S* on Mo(100) (S at 1.3 at./nm², strongest binding site) was studied in rev-vdW-DF2, where its height h of S above the top atoms of the bare surface equals 1.33 Å, its distance between S and the closest Mo atom equals 2.50 Å and its Bader net atomic charge Q(S) equals -0.92 e.

Within rev-vdW-DF2, Si/Ti-terminated Ti5Si3(0001) with one Ti atom 0.2 Å below the surface replaced by S (S does not stay on-site when relaxed) is found to have a height h of S above the top atoms of the bare surface of -1.09 Å, a shift of S from its lattice site of 1.95 Å, a distance between S and the closest Ti atom of 2.30 Å, a Bader net atomic charge Q(S) of -1.25 e and a largest atomic displacement in the host lattice of 0.24 Å.

Within rev-vdW-DF2, subsurface interstitial S under the Pd(111) surface (1.7 S atoms/nm², most stable site 2.15 to 4.3 Å deep) is found to have a height h of S above the top atoms of the bare surface of -3.22 Å, a distance between S and the closest Pd atom of 2.16 Å and a Bader net atomic charge Q(S) of 0.07 e.

Within rev-vdW-DF2, the transition state for diffusion of S into the Si-terminated PtSi(011) surface (axes b < a < c, 1.3 S atoms/nm², between its most stable site up to 2.37 Å deep and that 2.37 to 4.73 Å deep) (remark: the saddle leads to a state with a displaced host atom) is found to have a height h of S above the top atoms of the bare surface of -2.51 Å, a distance between S and the closest Si atom of 2.16 Å, a distance between S and the closest Pt atom of 2.33 Å and a Bader net atomic charge Q(S) of -0.68 e.

S in place of one Ni atom 1.6 Å below the Ni/Si-terminated NiSi(010) surface (axes b < a < c) was studied in rev-vdW-DF2 (remark: metastable, as the impurity lies over 1 eV lower away from the site), where its height h of S above the top atoms of the bare surface equals -1.12 Å, its shift of S from its lattice site equals 0.78 Å, its distance between S and the closest Ni atom equals 2.26 Å, its distance between S and the closest Si atom equals 2.26 Å, its Bader net atomic charge Q(S) equals -1.09 e and its largest atomic displacement in the host lattice equals 0.76 Å.